{"formula": "orthorhombic ordered InP₀.₅As₀.₅(010) surface", "sg": "Pmn2₁, orthorhombic", "case": "17.0 Å thick", "xc": "HISS", "calculated direct gap Eg,dir [eV]": 1.597}
{"formula": "TiNbAu", "sg": "P4/nmm", "case": "neutral Nb-on-Ti antisite, 24-atom cell, from the pure elements", "xc": "r2SCAN+SOC", "remark": "doubtful: it includes the strain energy of another functional's geometry", "E_f [eV]": 0.50}
{"formula": "monoclinic Ag₃BaSb₂", "sg": "C2/m, monoclinic", "xc": "GGA-PBEsol", "mean atomic volume [Å³/atom]": 24.9}
{"formula": "tetragonal BaBiF₂Sr(100) surface", "sg": "I4mm, tetragonal", "case": "4.1 Å thick", "xc": "SevenNet-0 (machine-learned potential)", "γ_surf [J/m^2]": 0.43}
{"formula": "D019 Fe₃Ga(10-10) surface", "sg": "P6₃/mmc, hexagonal", "case": "13.2 Å thick", "xc": "HSEsol", "calculated Eg [eV]": 0.00}
{"formula": "monoclinic Ga₂SeTe₂(010) surface", "sg": "Cc, monoclinic", "case": "14.0 Å thick", "xc": "GGA-PBEsol", "ionization potential (IP) [eV]": 5.11}
{"formula": "tetragonal CuSb₂Sn", "sg": "I-42d, tetragonal", "case": "point defect V_Cu⁰, 32-atom supercell, elemental reference states", "xc": "HSE", "remark": "doubtful: it includes the strain energy of another functional's geometry", "E_f [eV]": 0.76}
{"formula": "Ni2AgAl3", "sg": "P4/mmm", "case": "(110) surface, 4.1 Å film", "xc": "HSE", "remark": "doubtful: it includes the strain energy of another functional's geometry", "γ_surf [J/m^2]": 1.43}
{"formula": "rhombohedral Sb₄Te₃", "sg": "R-3m, rhombohedral", "case": "point defect Mn_Sb (site 4 of 4), 12.5% Mn doping", "xc": "DFT-LDA", "remark": "doubtful: the moment doesn't fit the electron count, so bands are partly filled on this k-mesh", "net magnetic moment of the simulation cell (spin only) [Bohr magnetons]": 4.386, "largest on-site spin moment [Bohr magnetons]": 3.843}
{"formula": "IrB", "sg": "P63/mmc", "xc": "r²SCAN", "unit cell dimension a [Å]": 3.484, "lattice parameter c [Å]": 3.991}
{"formula": "V4NiGa", "sg": "Cmmm", "case": "(100) surface, 9.8 Å film", "xc": "HSE", "work function Φ [eV]": 4.47}
{"formula": "triclinic As₄Ba₂In₂Sr", "sg": "P-1, triclinic", "case": "point defect V_Ba⁰, 36-atom supercell, elemental reference states", "xc": "MACE-MPA-0+D3(BJ) (machine-learned potential)", "E_f [eV]": 3.49}
{"formula": "BaB2VO6", "sg": "R-3", "xc": "r2SCANh", "calculated E_LUMO − E_HOMO [eV]": 1.912, "largest on-site spin moment [Bohr magnetons]": 0.887}
{"formula": "rhombohedral C₄Nb₂TaW(11-20) surface", "sg": "R3m, rhombohedral", "case": "7.8 Å thick", "xc": "r²SCAN", "near-Fermi-level density of states (DOS, window half-width ≈ 0.2 eV) [states/eV per atom]": 0.412}
{"formula": "orthorhombic Bi₂OS₂", "sg": "Cmc2₁, orthorhombic", "case": "point defect Sb_Bi (3-fold site), site fraction 1/12", "xc": "r2SCAN+rVV10", "remark": "doubtful: it includes the strain energy of another functional's geometry", "substitution energy E_sub [eV]": 0.27}
{"formula": "rhombohedral Ag₃Pt(11-20) surface", "sg": "R-3m, rhombohedral", "case": "8.4 Å thick", "xc": "GGA-PBEsol", "γ_surf [J/m^2]": 1.47}